compound, space group, system, theory, result
CdSnO3 (cadmium metastannate), R3c, -, GGA-PBEsol, lowest zone-centre optic mode frequency (negative when imaginary) 94.87 cm^-1
CaMgNH, I-4m2, fixed CaMgNF cell, HSE06@PBE, theoretical smallest direct gap 3.081 eV